Simulation summary

formula	system	theory	remark	result
short-circuited thin-film capacitor of (001)-oriented P4mm KNbO3 contacted by the SrO planes of two SrNbO3(001) electrodes	17 cation planes thick, ending in NbO2, cubic perovskite SrNbO3 strained to fit the film, started as one domain, polarity named as it started, at the interface that the polarization points away from	r²SCAN+rVV10	not checked against measurements; the film split into two opposed domains, so its polarization and field are only means	number of contacts from film Nb to electrode O, normalized by interface area 6.3 per nm²; minimum Nb(film)–O(electrode) interatomic distance d_min 2.17 Å; average Nb–O contact length (Nb in the film, O in the electrode) 2.17 Å; number of contacts from film O to electrode Sr, normalized by interface area 25.4 per nm²; minimum O(film)–Sr(electrode) interatomic distance d_min 2.64 Å; average O–Sr contact length (O in the film, Sr in the electrode) 2.64 Å
CoCl* → Co* + Cl* on CoSi2(110) (Co/Si termination)	-	rev-vdW-DF2	this method missed its lab check	activation energy (E_a) relative to the adsorbed reactant state 0.05 eV
diamond cubic elemental silicon	complex of Au on a lattice site and interstitial Cr (Au_Si–Cr_i), charge -1, spin 2, about Cs symmetry, nucleus: Si with 4 Si at 2.32 to 2.36 Å, 4.83 Å from the atom with the most spin	PBEsol on HSE06 geometries	not a gapped ground state in this method; sensitive to the k-mesh	∫(ρ↑ − ρ↓) dV over the atom's Voronoi cell 0.038 electrons
w-aluminium nitride	complex of an O-on-N substitution and a Sc-on-Al substitution (O_N–Sc_Al), charge state +1	DFT-r2SCAN	-	3-atom average of the Al net atomic charge (Bader) at 2.4 Å from the defect center 2.41 e; 3-atom average of the N net atomic charge (Bader) at 2.6 Å from the defect center -2.24 e; QTAIM charge of a single N atom 2.8 Å away from the defect centre -2.40 e; 4-atom average of the N net atomic charge (Bader) at 3.2 Å from the defect center -2.40 e; QTAIM charge of a single Al atom 3.3 Å away from the defect centre 2.40 e; 2-atom average of the N net atomic charge (Bader) at 3.5 Å from the defect center -2.40 e